First-principles data

Within r²SCAN+rVV10, the band of the scissor of CH2 bonded to two C (2 modes per cell) at the reacting site after the step O-H* + SiMe3(NC4H8) → O-SiMe2(NC4H8)* + CH4 on amorphous SiO₂ with 4.1 OH/nm² (1.5 nm² per periodic cell) (remark: not checked against measurements; one small patch, and a learned potential made the glass; the product may have lower forms) is found to have an infrared band strength per cell for out-of-plane polarisation of 0.1 km/mol.